Computed values

- cubic calcium difluoride, K substitutional on Ca (KCa), with the pure elements as reservoirs: HSE06 (remark: not checked against measurements) formation energy with Fermi level in mid gap 4.39 eV, most stable charge with Fermi level in mid gap -1 e, formation energy with Fermi level at valence band top (charge +1) 7.34 eV, formation energy with Fermi level at valence band top (charge 0) 8.05 eV, formation energy with Fermi level at valence band top (charge -1) 9.12 eV